Simulation summary

Crystal  Symmetry  Case  Theory  Remark  Work function φ [eV]
Ir5CoAl4  -  slab model of the (110) surface, approx. thickness 8 Å, Ni instead of the outermost Co  HSE06 hybrid DFT  doubtful  5.0
monoclinic NbW4Mo (100) surface  C2/m, monoclinic  slab thickness = 11.7 Å  DFT (PBEsol)  -  4.3
tetragonal MgGa2 (110) surface  I4/mmm, tetragonal  slab thickness = 4.3 Å  r2SCAN meta-GGA  -  4.1
Ni5SiSe2  -  two-dimensional structure  HSE06 hybrid DFT  -  4.9
tetragonal HfRh2Al5 (100) surface  I4/mmm, tetragonal  slab thickness = 8.1 Å  HSE06 hybrid DFT  -  4.6
BaYPt2P2  P-3m1  (11-20) surface, 10.3 Å film  HSE06 hybrid DFT  -  3.6
tetragonal Au4Cu4In (100) surface  I4/m, tetragonal  slab thickness = 4.0 Å  r2SCAN meta-GGA  doubtful  4.9
tetragonal MgPd8 (100) surface  I4/mmm, tetragonal  slab thickness = 4.1 Å  r2SCAN meta-GGA  -  4.5
tetragonal MnIr4 (110) surface  I4/m, tetragonal  slab thickness = 8.5 Å  r2SCAN meta-GGA  not the ground state  5.2
Au4Ag5In  -  slab model of the (100) surface, ≈7-Å-thick layer, indices in the ordered crystal's lattice basis  DFT (PBEsol)  -  4.5
HfAgZn  -  (100) film, about 8 Å thick (on the ordered crystal's own axes), with Au for the outermost Ag  vdW-DF  -  3.6
cubic CoFe (110) surface  Pm-3m, cubic  slab thickness = 5.9 Å  r2SCAN meta-GGA  -  4.9